Within PBEsol on r²SCAN geometries, a primary knock-on antimony atom in AlSb (F-43m) (bonded to 4 Al, 144-atom cell at 0 K, kicked along [0.17 -1 0.01], 48° from pointing at a bonded neighbour, on a line that passes 1.8 Å from the Al atom 4.8 Å ahead, one trajectory after a recoil of 14.3 eV) (remark: not checked against measurements) is found to have a trajectory's peak potential energy above that of the defect-free crystal of 9.61 eV.